Simulation summary

vdW-DF2 predicts that AcAg2BSeS3 [P1] has a ΔE_mix vs. I222 AcAg2BS4 and I222 AcAg2BSe4 of 2.862 meV per atom.
HISS gives CaMgAu2 [P4/mmm] (+3.6% shear strain between [100] and [001]) a density of electronic states g(E) within roughly 0.2 eV on either side of the Fermi level of 0.330 states/eV per atom, an average electron speed at the Fermi level of 9.334 10⁵ m/s, an E_strain of 2.193 meV per atom and a τ of 0.951 GPa.